formula, space group, system, method, remark, integrated spin magnetization in the atom's Voronoi volume [electrons]
monoclinic hafnium oxide, P2_1/c, "H_i-H_i complex, charge -1, spin 1/2, about Ci symmetry, nucleus: Hf with 2 H at 2.05 to 2.49 Å and 7 O at 2.07 to 2.28 Å, 2.05 Å from the atom with the most spin, mean of 2 alike", r2SCAN on HSE06 geometries, this charge is never the stable one, 0.131